Simulation summary

- gaseous RuCl2(CO)3, at 10 Pa with 100 Pa N2 as the bath gas: CCSD(T)//PBE0-D3(BJ) (remark: not checked against measurements) log10 f_monomer at equilibrium, formula-unit basis, 100 °C -8.4, log10 f_monomer at equilibrium, formula-unit basis, 200 °C -5.0, log10 f_monomer at equilibrium, formula-unit basis, 300 °C -2.8, log10 f_monomer at equilibrium, formula-unit basis, 400 °C -1.3
- gaseous CuCl, at 10 Pa with 100 Pa N2 as the bath gas: r2SCAN-D4//PBE0-D3(BJ) (remark: not checked against measurements) log10 f_monomer at equilibrium, formula-unit basis, 100 °C -21.0, log10 f_monomer at equilibrium, formula-unit basis, 200 °C -14.7, log10 f_monomer at equilibrium, formula-unit basis, 300 °C -10.7, log10 f_monomer at equilibrium, formula-unit basis, 400 °C -7.9
- gaseous Cu(Me-amd), 10 Pa in 100 Pa of N2, Me-amd: N,N'-dimethylacetamidinate: PBE0-D3(BJ) (remark: not checked against measurements) log10 f_monomer at equilibrium, formula-unit basis, 100 °C -21.3, log10 f_monomer at equilibrium, formula-unit basis, 200 °C -15.2, log10 f_monomer at equilibrium, formula-unit basis, 300 °C -11.2, log10 f_monomer at equilibrium, formula-unit basis, 400 °C -8.4
- gaseous MoO2F2, 10 Pa in 100 Pa of N2: ωB97M(2)//PBE0-D3(BJ) (remark: not checked against measurements) log10 f_monomer at equilibrium, formula-unit basis, 100 °C 0.0, log10 f_monomer at equilibrium, formula-unit basis, 200 °C 0.0, log10 f_monomer at equilibrium, formula-unit basis, 300 °C 0.0, log10 f_monomer at equilibrium, formula-unit basis, 400 °C 0.0
- gaseous ZrI4, at 10 Pa with 100 Pa N2 as the bath gas: PBE0-D3(BJ) (remark: not checked against measurements) log10 f_monomer at equilibrium, formula-unit basis, 100 °C 0.0, log10 f_monomer at equilibrium, formula-unit basis, 200 °C 0.0, log10 f_monomer at equilibrium, formula-unit basis, 300 °C 0.0, log10 f_monomer at equilibrium, formula-unit basis, 400 °C 0.0
- gaseous MoF5, at 10 Pa with 100 Pa N2 as the bath gas: PBE0-D3(BJ) (remark: not checked against measurements; a ground state's spin is unsure) log10 f_monomer at equilibrium, formula-unit basis, 100 °C -1.2, log10 f_monomer at equilibrium, formula-unit basis, 200 °C 0.0, log10 f_monomer at equilibrium, formula-unit basis, 300 °C 0.0, log10 f_monomer at equilibrium, formula-unit basis, 400 °C 0.0
- gaseous MoO2Cl2, at 10 Pa with 100 Pa N2 as the bath gas: r2SCAN-D4//PBE0-D3(BJ) (remark: not checked against measurements) log10 f_monomer at equilibrium, formula-unit basis, 100 °C 0.0, log10 f_monomer at equilibrium, formula-unit basis, 200 °C 0.0, log10 f_monomer at equilibrium, formula-unit basis, 300 °C 0.0, log10 f_monomer at equilibrium, formula-unit basis, 400 °C 0.0
- gaseous Al(N(CH3)2)3, at 10 Pa with 100 Pa N2 as the bath gas: ωB97M(2)//PBE0-D3(BJ) (remark: not checked against measurements) log10 f_monomer at equilibrium, formula-unit basis, 100 °C -6.6, log10 f_monomer at equilibrium, formula-unit basis, 200 °C -3.7, log10 f_monomer at equilibrium, formula-unit basis, 300 °C -1.8, log10 f_monomer at equilibrium, formula-unit basis, 400 °C -0.5
- gaseous CoCl2, at 10 Pa with 100 Pa N2 as the bath gas: ωB97M(2)//PBE0-D3(BJ) (remark: not checked against measurements; a ground state's spin is unsure) log10 f_monomer at equilibrium, formula-unit basis, 100 °C -3.3, log10 f_monomer at equilibrium, formula-unit basis, 200 °C -1.4, log10 f_monomer at equilibrium, formula-unit basis, 300 °C -0.2, log10 f_monomer at equilibrium, formula-unit basis, 400 °C 0.0
- gaseous Al(C2H5)3, at 10 Pa with 100 Pa N2 as the bath gas: r2SCAN-D4//PBE0-D3(BJ) (remark: not checked against measurements) log10 f_monomer at equilibrium, formula-unit basis, 100 °C 0.0, log10 f_monomer at equilibrium, formula-unit basis, 200 °C 0.0, log10 f_monomer at equilibrium, formula-unit basis, 300 °C 0.0, log10 f_monomer at equilibrium, formula-unit basis, 400 °C 0.0
- gaseous CuI, at 10 Pa with 100 Pa N2 as the bath gas: ωB97M(2)//PBE0-D3(BJ) (remark: not checked against measurements) log10 f_monomer at equilibrium, formula-unit basis, 100 °C -18.9, log10 f_monomer at equilibrium, formula-unit basis, 200 °C -13.2, log10 f_monomer at equilibrium, formula-unit basis, 300 °C -9.5, log10 f_monomer at equilibrium, formula-unit basis, 400 °C -6.9
- gaseous MoOCl3, 10 Pa in 100 Pa of N2: PBE0-D3(BJ) (remark: not checked against measurements; a ground state's spin is unsure) log10 f_monomer at equilibrium, formula-unit basis, 100 °C -0.4, log10 f_monomer at equilibrium, formula-unit basis, 200 °C 0.0, log10 f_monomer at equilibrium, formula-unit basis, 300 °C 0.0, log10 f_monomer at equilibrium, formula-unit basis, 400 °C 0.0